Calculated properties

We ran PBE0 on a vacancy of O next to a vacancy of O in hexagonal La2O3 (P-3m1) and found that its (3-/4-) level relative to the valence band maximum is 5.45 eV. We ran r2SCAN+U on the double perovskite Sr2NiWO6(001) surface (I4/m, no. 87) (Sr2O2 termination above NiWO4 and, on the other side, NiWO4 termination above Sr2O2) and found that its averaged surface energy E_surf is 1.33 J/m^2, its occupied surface-state level above the bulk VBM is 0.69 eV and its half the trace of the mean surface stress tensor (tensile positive) is 1.7 N/m. We ran r2SCAN with HSE06 band edges on H at an interstitial site in triclinic InGa3O6 (P-1, no. 2) and found that its (+/0) level relative to the valence band maximum is 3.73 eV and its (+/0) level's depth below the conduction band minimum is 0.03 eV. We ran DFT (r2SCAN) on the (010) surface of TiTaO4 (Cmmm) (ending in O over TiTaO2) and found that its outward relaxation of surface O atoms relative to the slab center is 0.04 Å.